Calculated properties

MgFeRh4Ga2 (space group P4/mmm) | DFT (r2SCAN) | average Bader volume per Mg atom 4.8 Å³ | average Bader volume per Fe atom 10.0 Å³ | average Bader volume per Rh atom 17.7 Å³ | average Bader volume per Ga atom 11.6 Å³
K2Sm2IrO7 (space group R-3c) | DFT (r2SCAN) | average Bader volume per K atom 17.3 Å³ | average Bader volume per Sm atom 15.6 Å³ | average Bader volume per Ir atom 10.3 Å³ | average Bader volume per O atom 13.8 Å³
NdRu2Si2 (space group I4/mmm) | DFT (r2SCAN) | average Bader volume per Nd atom 18.5 Å³ | average Bader volume per Ru atom 19.4 Å³ | average Bader volume per Si atom 14.6 Å³
CsTlRuO4 (space group I-4) | r2SCAN+rVV10 | average Bader volume per Cs atom 39.3 Å³ | average Bader volume per Tl atom 34.4 Å³ | average Bader volume per Ru atom 13.4 Å³ | average Bader volume per O atom 19.6 Å³
ScFe6Ge4 (space group R-3m) | DFT (r2SCAN) | average Bader volume per Sc atom 10.7 Å³ | average Bader volume per Fe atom 11.7 Å³ | average Bader volume per Ge atom 17.2 Å³
Hf3Ni2Si3 (space group Cmcm) | DFT (r2SCAN) | average Bader volume per Hf atom 14.2 Å³ | average Bader volume per Ni atom 13.8 Å³ | average Bader volume per Si atom 16.8 Å³
Ba2NdSbO6 (space group R-3) | DFT (r2SCAN) | average Bader volume per Ba atom 23.6 Å³ | average Bader volume per Nd atom 15.7 Å³ | average Bader volume per Sb atom 8.8 Å³ | average Bader volume per O atom 14.4 Å³
TlPb2NpBr8 (space group P2/m) | r2SCAN+U | average Bader volume per Tl atom 32.9 Å³ | average Bader volume per Pb atom 26.5 Å³ | average Bader volume per Np atom 22.4 Å³ | average Bader volume per Br atom 42.1 Å³
C5H3ClCuN2O2 (space group Pbcm) | r2SCAN+rVV10 | average Bader volume per Cu atom 9.6 Å³ | average Bader volume per C atom 8.4 Å³ | average Bader volume per O atom 15.8 Å³ | average Bader volume per N atom 12.5 Å³ | average Bader volume per H atom 5.7 Å³ | average Bader volume per Cl atom 31.9 Å³
CuSnOS (space group P4/nmm) | r2SCAN+rVV10 | average Bader volume per Cu atom 14.1 Å³ | average Bader volume per Sn atom 28.1 Å³ | average Bader volume per O atom 11.8 Å³ | average Bader volume per S atom 25.0 Å³
Ca3CoN3 (space group P63/m) | DFT (r2SCAN) | average Bader volume per Ca atom 13.3 Å³ | average Bader volume per Co atom 14.3 Å³ | average Bader volume per N atom 18.7 Å³
Na4NiCr3Se8 (space group R-3m) | DFT (r2SCAN) | average Bader volume per Na atom 9.4 Å³ | average Bader volume per Ni atom 11.3 Å³ | average Bader volume per Cr atom 10.7 Å³ | average Bader volume per Se atom 30.7 Å³